## Ge, In(Ge)-V(Ge) complex, at the measured lattice, charge -2, spin 1/2, about C2h symmetry, nucleus: Ge with 4 Ge at 2.44 to 2.45 Å, 4.13 Å from the atom with the most spin, mean of 4 alike, the lower in isotropic coupling's size of 2 such
HSE06 results
remark: probably depends on the cell's size; sensitive to the k-mesh; the isotropic part lacks core polarization
isotropic ⁷³Ge hyperfine coupling a: -2.92 MHz
axial ⁷³Ge hyperfine coupling b (A∥ = a + 2b): -1.33 MHz

## rutile GeO2, Co(Ge) center, charge -2, spin 3/2, about D2h symmetry, nucleus: Ge with 6 O at 1.81 to 1.96 Å, 3.4 Å from the atom with the most spin, mean of 4 alike
r2SCAN on HSE06 geometries results
remark: the isotropic part lacks core polarization
isotropic ⁷³Ge hyperfine coupling a: -1.23 MHz
axial ⁷³Ge hyperfine coupling b (A∥ = a + 2b): -0.07 MHz